Calculated properties

Crystal, System, Method, Remark, Result
"thermal ALD of RuAl on Al-terminated RuAl(100) from Ru3(CO)12, then Al(CH3)2Cl, then H2", "doses: 10 Pa for 2 s then 100 Pa for 10 s then 100 Pa for 10 s, with 5 s purges", a mean-field microkinetic model on optB88-vdW//rev-vdW-DF2 (worse than guessing on published processes), "this model missed its lab check; growth from the precursor alone may be false; the model has no sink for the precursor's carbon, so any that stays limits growth; no growth of RuAl, with solid Al2O3 favoured; that may be false, as this functional puts deposition too far uphill; not yet steady", net Al growth per cycle (300 °C) 0.043 atoms/nm²
"thermal ALD of CuAl2 on Al/Cu-terminated θ-CuAl2(101) from Cu(hfac)2, then AlH3(N(CH3)3)", "doses: 10 Pa for 2 s then 100 Pa for 10 s, with 5 s purges, hfac: hexafluoroacetylacetonate", a mean-field microkinetic model on RPBE//rev-vdW-DF2 (worse than guessing on published processes), "this model missed its lab check; the precursor already loosens a ligand as it lands; the model has no sink for the precursor's carbon, so any that stays limits growth; saturation is unsure, as dense layers rebuild the surface; the cycles deposit an excess of the co-reactant's metal, with solid C favoured; the co-reactant alone keeps depositing its own metal; not yet steady", net Al growth per cycle (200 °C) 2000 atoms/nm²; net Cu growth per cycle (200 °C) 0.12 atoms/nm²
"thermal ALD of CuAl on Al/Cu-terminated η2-CuAl(001) (axes b < c < a) from [Cu(Me-amd)]2, then AlH3(N(CH3)3)", "doses: 10 Pa for 2 s then 100 Pa for 10 s, with 5 s purges, Me-amd: N,N'-dimethylacetamidinate", a mean-field microkinetic model on RPBE//rev-vdW-DF2 (worse than guessing on published processes), "this model missed its lab check; growth from the precursor alone may be false; the precursor already loosens a ligand as it lands; the model has no sink for the precursor's carbon, so any that stays limits growth; unlimited, CVD-like growth from an endless supply of gas, off the film's composition, with solid C favoured; the co-reactant alone keeps depositing its own metal", net Al growth per cycle (400 °C) 3.8e+06 atoms/nm²; net Cu growth per cycle (400 °C) 17 atoms/nm²
"thermal ALD of Ni2Al3 on Al-terminated Ni2Al3(10-11) from Ni(iPr-dad)2, then AlH(CH3)2", "doses: 10 Pa for 2 s then 100 Pa for 10 s, with 5 s purges, iPr-dad: 1,4-diisopropyl-1,4-diazabutadiene", a mean-field microkinetic model on RPBE//rev-vdW-DF2 (worse than guessing on published processes), "this model missed its lab check; the precursor already loosens a ligand as it lands; the model has no sink for the precursor's carbon, so any that stays limits growth; the cycles deposit an excess of the co-reactant's metal, with solid Al4C3 favoured; the co-reactant alone keeps depositing its own metal; not yet steady", net Al growth per cycle (200 °C) 23000 atoms/nm²; net Ni growth per cycle (200 °C) 0.00 atoms/nm²
thermal atomic layer deposition of NiAl by sequential exposure of the Al-terminated NiAl(100) surface to Ni(Me-amd)2 and AlH(CH3)2, "doses: 10 Pa for 2 s then 100 Pa for 10 s, with 5 s purges, Me-amd: N,N'-dimethylacetamidinate", a mean-field microkinetic model on RPBE//rev-vdW-DF2 (worse than guessing on published processes), "this model missed its lab check; growth from the precursor alone may be false; the precursor already loosens a ligand as it lands; the model has no sink for the precursor's carbon, so any that stays limits growth; saturation is unsure, as dense layers rebuild the surface; unlimited, CVD-like growth from an endless supply of gas, off the film's composition, with solid C favoured; the co-reactant alone keeps depositing its own metal", net Al growth per cycle (200 °C) 64 atoms/nm²; net Ni growth per cycle (200 °C) 22 atoms/nm²; net Al growth per cycle (400 °C) 64000 atoms/nm²; net Ni growth per cycle (400 °C) 23 atoms/nm²